*RuO2 → *RuO + *O on Ru(0001) predosed with carbon to 3.9 atoms nm⁻², slab area 1.02 × 10⁻¹⁴ cm² per cell | harmonic transition-state theory on RPBE//rev-vdW-DF2 (remark: the search may have missed a lower arrangement of the layer) | log10 k_fwd (s⁻¹) at 200 °C 9.5 | log10 k_fwd (s⁻¹) at 300 °C 10.1 | log10 k_fwd (s⁻¹) at 400 °C 10.6